amorphous In-Ga-Zn oxide (In:Ga:Zn = 4:2:3), In atom (bonded to 5 O; to 6 O without the defect; 2.44 Å from the defect) at an O vacancy (charge 0; the missing O was bonded to 4 In; nearest metals In at 2.2 Å, In at 2.2 Å, In at 2.4 Å, In at 2.4 Å and In at 3.1 Å) by HSE06 on r2SCAN geometries (remark: such values missed their lab check, which had only other elements; a learned potential made the glass) → ¹¹⁵In quadrupolar coupling constant C_Q 393 MHz
InGaZnO4 (amorphous, low density, 4.75 g/cm³), In atom (bonded to 5 O; 2.95 Å from the defect) at interstitial H (charge +1; as a hydroxyl; nearest metals Ga at 2.4 Å, In at 2.7 Å, Zn at 2.9 Å, In at 2.9 Å and Zn at 3.2 Å) by LAK on r2SCAN geometries (remark: such values missed their lab check, which had only other elements; a learned potential made the glass) → ¹¹⁵In quadrupolar coupling constant C_Q 188 MHz
amorphous In-Zn-O with In:Zn = 1:1, In atom (bonded to 4 O at 2.07 to 2.11 Å), defect-free, quenched sample 2 by r²SCAN (remark: such values missed their lab check, which had only other elements; a learned potential made the glass) → ¹¹⁵In quadrupolar coupling constant C_Q 235 MHz, η (EFG) 0.42
amorphous multicomponent oxide with In, Ga and Zn cations in a mole ratio of 1:1:2, In atom (bonded to 5 O; 3.68 Å from the defect) at interstitial H (charge -1; as H on metal; nearest metals Zn at 1.7 Å, In at 1.9 Å, Zn at 3.2 Å, Ga at 3.3 Å and Ga at 3.3 Å) by HSE06 on r2SCAN geometries (remark: such values missed their lab check, which had only other elements; a learned potential made the glass; usually not the lowest form at this charge) → ¹¹⁵In quadrupolar coupling constant C_Q -92 MHz